{"compound": "Pt2Si", "space_group": "I4/mmm", "system": "(211) surface, outer planes as cut: Pt/Pt/Si/Pt at depths of 0.0/0.8/1.3/1.7 Å, axes: 4.0 × 4.0 × 6.0 Å", "method": "r2SCAN+rVV10//rev-vdW-DF2", "remark": "not checked against measurements", "E_vac − EF [eV]": 5.3, "measured": "Pt2Si (I4/mmm): work function = 5.6 eV (approximate mid-value of reported values)"}
{"compound": "the gas-phase dissociation H2CS → HCS + H", "method": "PBE0-D3(BJ)//ωB97X-D3(BJ)", "remark": "not checked against measurements", "bond strength (BDE, 0 K) [eV]": 3.79}